Computed values

r2SCAN meta-GGA predicts that Ga3AlN3As [P3m1] (under +3.6% shear between [1-100] and [11-20]) has a mean distance to the nearest neighbour of 2.005 Å, a shortest distance from N to its first shell of neighbours of 1.946 Å and a longest distance from N to its first shell of neighbours of 2.025 Å. DFT-LDA gives ordered Ga0.5Al0.5N [Pmmn] a volume of 8.8 Å³/atom.